monoclinic As4O2S2TeSe (Cm); HSE06+D3(BJ); lowest zone-center optical phonon frequency (negative if imaginary) -212.5 1/cm